At the HSE06+D3 level, monoclinic Sb2 Se5 Sn1 (C2/m) shows a calculated least direct gap of 1.11 eV and a density of 6.24 g/cm³.
At the HSE06 hybrid DFT level, tetragonal Cd1 F4 Pb1 (P4/mmm) shows a calculated least direct gap of 5.25 eV.
According to HSE06 hybrid DFT, LiBeSi2P (P3m1) has a calculated least direct gap of 2.43 eV.
At the HSE06 hybrid DFT level, hexagonal Cu1 Nb1 S2 (P6_3mc) shows a calculated least direct gap of 1.43 eV.
At the HSE06 hybrid DFT level, tetragonal Ba1 Na2 S4 Sn1 (I-42d) shows a calculated least direct gap of 2.87 eV. Experimentally, Ba1 Na2 S4 Sn1 (I-42d) has a band gap of 3.27 eV (tetragonal, single crystal).
According to HSE06 hybrid DFT, orthorhombic O4 Sn1 Zr1 (Pnc2) has a calculated least direct gap of 4.86 eV and a calculated band gap with spin-orbit coupling of 4.84 eV.
According to HSE06 hybrid DFT, monoclinic cesium azide (C2/m) has a calculated least direct gap of 5.60 eV.
At the HSE06 hybrid DFT level, tetragonal Ge1 K2 S4 Zn1 (P4_2/nnm) shows a calculated least direct gap of 2.81 eV.
At the HSE06 hybrid DFT level, trigonal Al1 H6 Na1 Os1 (P312) shows a calculated least direct gap of 3.54 eV.
According to HSE06 hybrid DFT, cubic Pt1 S1 Si1 (P2_13) has a calculated least direct gap of 2.24 eV and a density of 8.80 g/cm³.
At the r2SCAN meta-GGA level, Bi2HgSnF5 (P-1) shows a calculated least direct gap of 1.12 eV.
At the HSE06 hybrid DFT level, chalcopyrite lithium aluminum telluride shows a calculated least direct gap of 3.08 eV.
According to HSE06 hybrid DFT, Ba2CaTaO5(OH) (Cm) has a calculated least direct gap of 5.69 eV.
According to HSE06 hybrid DFT, monoclinic Na3 S3 Se1 V1 (P2_1) has a calculated least direct gap of 1.79 eV.
At the HSE06 hybrid DFT level, monoclinic Br1 Cl2 La2 N1 (C2/m) shows a calculated least direct gap of 4.35 eV.
At the r2SCAN meta-GGA level, monoclinic Al1 Na1 S6 Si2 (Cc) shows a calculated least direct gap of 3.27 eV.
At the HSE06 hybrid DFT level, cubic Au3 Nb1 Te4 (P-43m) shows a calculated least direct gap of 1.79 eV.
According to HSE06 hybrid DFT, hexagonal Cd1 F1 H1 Se1 (P6cc) has a calculated least direct gap of 1.70 eV.
According to HSE06 hybrid DFT, orthorhombic silicon dibromide (Pnma) has a calculated least direct gap of 2.61 eV.
According to HSE06 hybrid DFT, monoclinic As1 Li1 Te2 (Cc) has a calculated least direct gap of 0.86 eV.
At the HSE06 hybrid DFT level, wurtzite-stannite Ag2ZnGeS4 shows a calculated least direct gap of 1.93 eV. Experimentally, Ag2ZnGeS4 (tetragonal, I-42m) has a band gap of 2.5 eV.
According to HSE06 hybrid DFT, rhombohedral K1 Ni2 S3 (R-3m) has a calculated least direct gap of 1.49 eV.
At the HSE06 hybrid DFT level, trigonal Br6 Cs2 Th1 (P-3m1) shows a calculated least direct gap of 5.26 eV.
According to HSE06 hybrid DFT, CsNaLi3Cl5 (Pmc21) has a calculated least direct gap of 6.49 eV.